Calculated properties

## ordered AsSbSe0.5STe1.5 in P-1
PBE+D3(BJ) results
ΔH_mix relative to As2Sb2S3Te3 (C2/m) and As2Sb2Se3Te3 (C2/m): -0.674 meV atom⁻¹